Simulation summary

r²SCAN+rVV10 run on amorphous SiCN:H dielectric whose H atomic fraction is 21% (represented by Si46N32C26H28), one triplet O2 molecule, at one cell's lowest site, centred 2.49 Å from the nearest atom of the undisturbed glass, closest contact O to H 2.44 Å, at rest (remark: the glass is a bond-switching model; the search can miss sites where the gas takes an electron or reacts; for the intact gas, which may also react with the glass) finished: guest harm. vib. freq. (highest, glass fixed) = 1590 cm^-1, harmonic vibrational frequency of the guest's 2nd highest mode with the glass atoms frozen = 130 cm^-1, 3rd highest harmonic frequency of the guest (host atoms fixed) = 90 cm^-1, rigid-host harmonic frequency ω of guest mode 4 (in descending order of frequency) = 80 cm^-1, rigid-host harmonic frequency ω of guest mode 5 (in descending order of frequency) = 70 cm^-1, rigid-host harmonic frequency ω of guest mode 6 (in descending order of frequency) = 40 cm^-1
binary-encounter-Bethe (BEB) theory on Hartree-Fock orbitals with an ωB97M-V threshold run on gaseous SiH3, name: silyl radical (remark: not checked against measurements) finished: total electron-impact ionization cross section at 10 eV = 0.198 Å², total electron-impact ionization cross section at 12 eV = 0.493 Å², total electron-impact ionization cross section at 15 eV = 1.16 Å², total electron-impact ionization cross section at 20 eV = 2.39 Å², total electron-impact ionization cross section at 30 eV = 3.99 Å², total electron-impact ionization cross section at 50 eV = 4.85 Å²
r2SCAN meta-GGA run on HfO2 with the monoclinic P21/c structure and 6.25% cationic substitution by Ce, clamped to the polar phase's (111) plane at -1% biaxial strain, in its own lowest orientation, one quasi-random Hf30Ce2O64 cell (remark: not checked against measurements; the monoclinic phase is strongly distorted) finished: shortest lattice parameter of the pseudocubic cell = 5.066 Å, length of the middle pseudocubic axis = 5.188 Å, length of the longest pseudocubic cell edge = 5.399 Å
PBE0-D3(BJ)/SMD//B3LYP-D4 with no outer waters run on the aqueous conversion of [TiO(C2H3O2)2(H2O)2] (distorted pentagonal bipyramidal, singlet, ligand bound by 4 carboxyl O) to [Ti(C2H3O2)2(OH)2] (octahedral, singlet, ligand bound by 4 carboxyl O), balanced by liquid water; ligand, in any protonation state: acetate (remark: not checked against measurements) finished: change in standard Gibbs free energy at 25 °C = -2.9 kJ/mol
CCSD(T)//ωB97X-D3(BJ) run on dissociative ionization of gaseous GaF2(NH2) into GaF(NH2) + F⁺ + 2 e⁻ by electron impact (remark: not checked against measurements) finished: thermodynamic threshold energy at 0 K = 22.84 eV
HSE06 on r²SCAN geometries run on amorphous In-Ga-Zn-O (In:Ga:Zn = 2:1:2), O atom (bonded to 3 In and 1 Ga at 1.94 to 2.49 Å), defect-free, quenched sample 2 (remark: such values missed their lab check; a learned potential made the glass) finished: ¹⁷O quadrupolar coupling constant C_Q = 2.88 MHz
HSE06 hybrid DFT run on near-interface As_Si defect on a Si DB site (three N neighbors) in the SiO2/Si3N4 stack, 2.0 Å into the amorphous Si3N4 from interface 1 (remark: one site in one model) finished: net spin polarization N↑ − N↓ in charge state 0 = 0.00 μB, distance from the As atom to its nearest bonded neighbor, N, in the 0 charge state = 1.831 Å, IAO partial charge on As (charge state 0) = 1.01 e
r²SCAN+rVV10 run on clean Ge-terminated Si(001)-(2×1), reaction SiH3CH3(g) → SiH2CH3* + H* (dissociative adsorption) at the two atoms of one dimer (bare Ge and bare Ge), 2.36 nm² cell (remark: not checked against measurements) finished: adsorption energy of the reactant before it reacts (negative values mean binding) = -0.52 eV, reaction energy ΔE, separated reactants → product = -1.68 eV